DFT results

tetragonal spinel trimanganese tetroxide by r²SCAN+U shifted to the HSE06 gap → refractive index at 589 nm (across c) 2.38, refractive index at 589 nm (along c) 2.03; vs experimental value: refractive index 2.46 (hausmannite, at 671 nm, in the basal plane), refractive index 2.15 (hausmannite, at 671 nm, along c)
ZnBaSbI (No. 166) by HSE06 hybrid DFT → calculated least direct gap 0.37 eV, calculated band gap with spin-orbit coupling 0.15 eV, calculated least direct gap with spin-orbit coupling 0.17 eV